Crystal, Symmetry, Theory, Result
Ba₂Pd₃InGa₄, P-4m2, r²SCAN, unscreened Drude plasma energy 3.93 eV; lowest principal unscreened plasma frequency 2.65 eV; energy of the lowest plasmon mode 11.47 eV; −ε1/ε2 at 633 nm 0.50; solar absorptivity of the opaque material 35 %; visible transmittance T_vis at a film thickness of 10 nm 31 %
Sr₂Cu₄Ge₃Si, P-4m2, r²SCAN, unscreened Drude plasma energy 5.71 eV; lowest principal unscreened plasma frequency 4.60 eV; energy of the lowest plasmon mode 13.95 eV; −ε1/ε2 at 633 nm 1.0; solar absorptivity of the opaque material 36 %; visible transmittance T_vis at a film thickness of 10 nm 48 %
Rh₄IrZn, Pmmm, r²SCAN, unscreened Drude plasma energy 5.59 eV; lowest principal unscreened plasma frequency 4.84 eV; −ε1/ε2 at 633 nm 1.0; solar absorptivity of the opaque material 21 %; visible transmittance T_vis at a film thickness of 10 nm 12 %; spectral width of the hyperbolic regime 0.00 eV
RhCuAl2, Cmme, r²SCAN, unscreened Drude plasma energy 2.17 eV; lowest principal unscreened plasma frequency 1.97 eV; energy of the lowest plasmon mode 18.58 eV; threshold photon energy ħω_ib for interband absorption 0.43 eV; solar absorptivity of the opaque material 48 %; visible transmittance T_vis at a film thickness of 10 nm 17 %